[rev-vdW-DF2] the reaction HI* → H* + I* on Al-terminated γ-TiAl(110) precovered with 7.3 I per nm², 1.37 nm² cell (remark: the layer has a lower arrangement that the search missed; the surface itself rearranges; counts from the reactant's rearranged layer; the search may have missed a lower arrangement of the layer; may include a further rebuilding of the surface): transition-state I–H bond length for the bond being broken = 2.25 angstrom, magnitude of the TS imaginary frequency with the slab atoms held fixed = 463 cm^-1, q_ads(TS), net Bader charge = -0.79 e, ZPE correction to Ea,fwd = -0.05 eV